c-Si, defect pair of Ga at a substitutional site and C at an interstitial site, charge state 0, C_2v symmetry; RPBE at r2SCAN's lattice; ⟨d(C–Si)⟩ (defect C, 2 neighbors, 64-site cell, 1 k-point): 1.818 angstrom
low quartz (SiO2), defect pair of a C dopant on an O site and Cu at an interstitial site, charge state 0, C1 symmetry; HSE06 at r2SCAN's lattice; average distance between the defect C atom and 2 neighboring Si atoms: 1.756 angstrom